Computed values

Formula  Symmetry  System  Method  Remark  Formation enthalpy [eV/atom]
rhombohedral Mn4Co8Ge3Si  #166  -  PBEsol  -  -0.3
A15 V3Ga  #223  magnetic ordering: ferromagnetic  r2SCAN  doubtful: it includes the strain energy of another functional's geometry  -0.2
TiSnZrS6  P-31c  -  rev-vdW-DF2  -  -1.2
tetragonal Ca2RuZnO6  #87  -  r2SCAN+D3(BJ)-ATM  -  -2.1